DFT results

| crystal | symmetry | case | method | remark | result |
|---|---|---|---|---|---|
| SiGe3 | R3m | +3% biaxial strain in the (0001) plane | r2SCAN | - | energy relative to the unstrained cell 22.28 meV/atom; mean in-plane stress, positive in tension 5.079 GPa |
| cubic MnNi3S4 | P-43m | under biaxial strain of -2.25% in the (110) plane | PET-OMat-S (machine-learned potential) | without LO-TO splitting | highest zone-center phonon frequency 431 cm-1 |
| cubic PdIn2 | Fm-3m | - | PET-OMAD-S (machine-learned potential) | - | formation energy -0.40 eV/atom |
| Sn3Ge4 | R-3m | - | BEEF-vdW | doubtful: it includes the strain energy of another functional's geometry | formation energy 0.05 eV/atom |
| monoclinic MgRhZn | Pm | - | r2SCAN | - | volume 14.8 Å³/atom |
| orthorhombic NbNi2 | Cmcm | +1.6% biaxial strain parallel to (001), zero out-of-plane strain | PBEsol | - | lowest optical phonon at the zone centre (negative if imaginary) 69.56 cm⁻¹ |
| cubic CrFeCoGe | F-43m | - | PET-OMat-S (machine-learned potential) | - | volume 12.1 Å³/atom |
| T′-lanthanum copper oxide | - | - | HISS | - | lowest optical phonon at the zone centre (negative if imaginary) 129.8 cm⁻¹ |
| tetragonal KCoO2 | P4/nmm | under biaxial strain of -2% in the (001) plane | HSE06 | not the ground state | theoretical band gap 2.79 eV |
| TiMoAl | P63/mmc | - | r2SCAN | - | formation energy -0.31 eV/atom |
| rhombohedral InAu2Sb | R-3m | - | PET-OMat-S (machine-learned potential) | doubtful: it relaxed to a cell whose proportions differ from the given one's by over 8% | formation energy -0.10 eV/atom |
| Co2Fe3 | C2/m | -1.2% biaxial strain in the (001) plane | MEAM (force field) | without LO-TO splitting | highest zone-center phonon frequency 316 cm-1 |